First-principles data

Zr₃GeO₈ (space group #121) by DFT-r2SCAN (remark: without LO-TO splitting) -> highest optical phonon frequency at Γ 763 cm^-1